| Formula | Symmetry | Functional | Remark | Result |
|---|---|---|---|---|
| thallium yttrium telluride TlYTe₂ | #166 | DFT (r2SCAN) | - | r2SCAN high-frequency relative permittivity 8.87 |
| Li2RhGa | F-43m | DFT (r2SCAN) | - | D_calc 5.91 g/cm³; atomisation energy per atom 3.35 eV per atom; DOS at EF 0.31 per eV per atom |
| orthorhombic perovskite SrHfO₃ | #62 | DFT (r2SCAN) | - | cell volume per atom 14 A^3/atom |
| BaI2·H2O | Pnma | r²SCAN+rVV10 | - | highest Γ-point phonon frequency without LO–TO splitting 3676 cm^-1; wavenumber of the most intense Raman band in the 120–400 cm⁻¹ region 349 cm^-1; scattering efficiency S of the strongest band at Raman shifts from 120 to 400 cm⁻¹ 15.8 10⁻⁹ per cm and steradian; differential Raman cross-section per unit volume summed over all non-LO lines between 120 and 400 cm⁻¹ 32.1 10⁻⁹ per cm and steradian; integrated intensity of the strongest Raman peak between 120 and 400 cm⁻¹ relative to the whole spectrum 4 % |
| La2Zr3O9 | P-1 | DFT (r2SCAN) | - | εs 27 |
| K₂GeCl₆ | #186 | DFT (r2SCAN) | - | D_calc 2.56 g/cm³; energy above the convex hull of competing phases 26 meV per atom; atomisation energy per atom 3.06 eV per atom |
| strontium tin germanide SrSnGe | #156 | DFT (PBEsol) | - | D_calc 5.44 g/cm³; DOS at EF 0.12 per eV per atom |
| Sn₅SiO₄(PO₄)₂ | #45 | r²SCAN with spin-orbit coupling | - | VBM spin splitting (r2SCAN) 1 meV; αR (VBM, r2SCAN) 0.02 eV Å; r2SCAN spin splitting at the conduction band minimum 0.000 meV; αR (CBM, r2SCAN) 0.02 eV Å; valence-band-edge valley splitting calculated with r²SCAN 0.000 meV |
| cesium potassium uranium oxide Cs₂K₈U₅O₂₀ | #139 | r²SCAN+rVV10 | without LO-TO splitting | top zone-centre optical mode 782 cm^-1 |
| LuPdCd | P-62m | PBEsol with the coupling to phonons | - | Sommerfeld coefficient 8.33 mJ/(mol K²) |
| KScCl3 | P63/mmc | r²SCAN+rVV10 | - | cell volume per atom 25 A^3/atom |
| silver osmium oxide AgOsO₃ | #227 | DFT (PBEsol) | - | computed energy band gap 0.0 eV |